r²SCAN run on Bi2S2Se, neutral Bi vacancy in a sheet, 35-atom cell (remark: doubtful) finished: work function φ = 6.61 eV
GGA-PBEsol run on La2CuSi(11-20) surface (space group R3m), film 8.4 angstroms in thickness finished: work function φ = 3.05 eV